Crystal & Space group & Case & Method & Remark & Formation enthalpy [eV] \\
\hline
Sr2HfAlO6 & Fm-3m & neutral Al vacancy, 40-atom cell, from the pure elements & vdW-DF & doubtful: it includes the strain energy of another functional's geometry & 13.2 \\